formula	symmetry	system	theory	result
YFe3Co2	P6/mmm	(20-21) surface	DFT (r2SCAN)	work function φ 3.86 eV
NiTaO₄	I4₁md	-	r2SCAN+U	stabilization energy of the best altermagnetic state over the best non-altermagnetic state -154.8 meV per magnetic atom